First-principles data

In4Nb2VPO16 [Imm2] / PET-MAD-S 1.6+D3(BJ) (machine-learned potential) / transverse speed of sound in a polycrystal 2.826 km/s / elastic Debye temperature 393.4 K
Co6Mg3AlSi2 [Immm] / SevenNet-l3i5 (machine-learned potential) / transverse speed of sound in a polycrystal 2.788 km/s / elastic Debye temperature 409.6 K
Sr3CaAu8Al4 [Imm2] / PET-OMat-S (machine-learned potential) / transverse speed of sound in a polycrystal 1.703 km/s / elastic Debye temperature 197.1 K
Fr3Y2LuS6 [C2/m] / PET-MAD-S 1.6+D3(BJ) (machine-learned potential) / transverse speed of sound in a polycrystal 2.105 km/s / elastic Debye temperature 226.0 K
Ta2Pd4AgHg2 [C2/m] / PET-OMAD-S (machine-learned potential) / transverse speed of sound in a polycrystal 1.843 km/s / elastic Debye temperature 244.0 K
ZrTi3V8N4 [I4mm] / PET-OMat-S (machine-learned potential) / transverse speed of sound in a polycrystal 3.571 km/s / elastic Debye temperature 517.8 K
Sc6Bi2Se11S [Pm] / PET-OMat-S (machine-learned potential) / transverse speed of sound in a polycrystal 2.073 km/s / elastic Debye temperature 238.2 K
Cd3AlGa2Bi3Te3 [Cm] / PBEsol / transverse speed of sound in a polycrystal 1.685 km/s / elastic Debye temperature 175.0 K
Hf3ZrCo4Zn4 [Cm] / PET-OMat-S (machine-learned potential) / transverse speed of sound in a polycrystal 2.444 km/s / elastic Debye temperature 328.6 K
La2Pt8NiPd [P-6m2] / PET-OMat-S (machine-learned potential) / transverse speed of sound in a polycrystal 2.195 km/s / elastic Debye temperature 276.3 K
Fe7Pt6 [R-3m] / PBEsol / transverse speed of sound in a polycrystal 2.147 km/s / elastic Debye temperature 305.2 K
K3Na2I5 [Immm] / PBEsol / transverse speed of sound in a polycrystal 1.423 km/s / elastic Debye temperature 139.4 K